Computed values

formula	space group	system	functional	remark	maximum zone-center phonon frequency (no LO-TO splitting) [cm⁻¹]
L12 TiPt3	Pm-3m	-2.4% biaxial strain in the (001) plane	GGA-PBEsol	without LO-TO splitting	199